hybrid DFT (HSE06) run on CoSn4 in Ccce finished: formation energy = 0.10 eV per atom
DFT (r2SCAN) run on orthorhombic PtMn2Sc3Ge3 in Amm2, No. 38, spins ferromagnetic finished: formation energy = -0.86 eV per atom
optB86b-vdW run on CaLaAuCd in F-43m finished: formation energy = -0.60 eV per atom
HSE06+D3(BJ) run on monoclinic PtSn2NbSe8 in P2/m, No. 10 (remark: doubtful: it includes the strain energy of another functional's geometry) finished: formation energy = -0.47 eV per atom